Computed values

* Zr5Ge2 (C2/c): DFT-r2SCAN unscreened free-carrier plasma energy ħω_p 1.88 eV, smallest principal value of unscreened ħω_p 1.77 eV, lowest plasmon frequency 17.07 eV, solar absorptivity of the opaque material 45 %, luminous transmittance of a 10 nm thick film 25 %, bandwidth of hyperbolic dispersion 0.00 eV
* tetragonal HgLiPS<sub>4</sub> (I-4, tetragonal): r²SCAN shifted to the HSE06 gap ordinary index n<sub>o</sub> at 589 nm (E ⊥ c) 2.38, refractive index along the c axis at 589 nm 2.33
* wesselsite (CuSrSi<sub>4</sub>O<sub>10</sub>): DFT-r2SCAN m<sub>e</sub>* 49.00 m₀
* monoclinic Ga<sub>2</sub>CoTeO<sub>6</sub> (C2/c, monoclinic): r²SCAN+U magnitude of the Ga quadrupole coupling constant 18.5 MHz, Ga NQR frequency ν<sub>NQR</sub> (highest line) 10.3 MHz, V<sub>zz</sub>(Te) -34.5 ×10²¹ V/m², quadrupole asymmetry parameter for tellurium 0.46
* tetragonal Zn<sub>2</sub>AuPd<sub>9</sub> (P4/mmm, tetragonal): DFT-r2SCAN B<sub>0</sub> 173 GPa
* orthorhombic AlInSe<sub>3</sub> (Cmc2<sub>1</sub>, orthorhombic): r²SCAN+rVV10 mean Bader effective charge Q<sub>B</sub> of In 1.26 e, mean Bader effective charge Q<sub>B</sub> of Al 2.21 e, mean Bader effective charge Q<sub>B</sub> of Se -1.16 e
* monoclinic C<sub>10</sub>H<sub>10</sub>Cl<sub>2</sub>N<sub>2</sub>O<sub>2</sub> (P2<sub>1</sub>, monoclinic): r²SCAN+rVV10 shifted to the HSE06 gap refractive index in the long-wavelength limit 1.84, ε<sub>∞</sub> 3.38, real refractive index (589 nm) 1.95, optical anisotropy Δn in the long-wavelength limit 0.360, birefringence at 589 nm 0.504, Abbe no. 7.0
* rhombohedral CoTa (R-3m, rhombohedral): DFT-r2SCAN density of states at the Fermi level with spin-orbit coupling 0.85 per eV per atom, cohesive energy with SOC 6.22 eV atom⁻¹
* Ba9Pb3N2 (P-3m1): DFT-HSE06 calculated electronic band gap 0.00 eV
* cubic Cu<sub>3</sub>U<sub>3</sub>Sb<sub>4</sub> (I-43d, cubic): DFT-r2SCAN E<sub>F</sub>-referenced center of mass of the occupied Sb 5s partial DOS -9.95 eV, per-atom electron population of the occupied Sb(5p) states 3.6, E<sub>F</sub>-referenced center of mass of the occupied Sb 5p partial DOS -3.27 eV
* monoclinic PuBa<sub>2</sub>Cs<sub>2</sub>O<sub>6</sub> (C2/m, monoclinic): r²SCAN+U enthalpy of formation -2.57 eV atom⁻¹
* rhombohedral InCsH (R-3m, rhombohedral): r²SCAN+rVV10 ħω_p 0.55 eV, √⟨v_F²⟩ 4.31 ×10⁵ m/s, ρ<sub>0λ</sub> product 966 ×10⁻¹⁶ Ω m², minimum plasma frequency 0.07 eV, maximum Drude plasma frequency 0.67 eV, figure of merit ρλ along the optimal transport axis 654 ×10⁻¹⁶ Ω m²
* sodium cerium bismuth sulfide (Na4Ce3BiS8) (R-3m): DFT-r2SCAN magnitude of the Ce spin magnetic moment with spin-orbit coupling 0.98 μB, net μ<sub>spin</sub> (SOC) 0.99 μB per formula unit
* hexagonal SrSHBr (P6<sub>3</sub>mc, hexagonal): DFT-HSE06 calculated electronic band gap 4.93 eV
* tetragonal CuZrMg<sub>2</sub> (I4/mmm, tetragonal): DFT-r2SCAN (remark: metallic, and in good metals electrons carry most of the heat) electronic thermal conductivity κ<sub>e</sub> at room temperature estimated using the Wiedemann-Franz law 20 W m⁻¹ K⁻¹, B/G 1.79, longitudinal sound velocity v<sub>L</sub> 5.32 km/s, transverse speed of sound 3.01 km/s, average sound velocity 3.34 km/s, Debye temperature 372 K, κ<sub>L</sub>,min 0.88 W m⁻¹ K⁻¹
* orthorhombic Sn<sub>2</sub>Ni<sub>3</sub>Sr<sub>2</sub> (Pmma, orthorhombic), tin-119 Mössbauer spectra: DFT-r2SCAN average Mössbauer isomer shift (IS) referenced to CaSnO<sub>3</sub> or SnO<sub>2</sub> 1.70 mm/s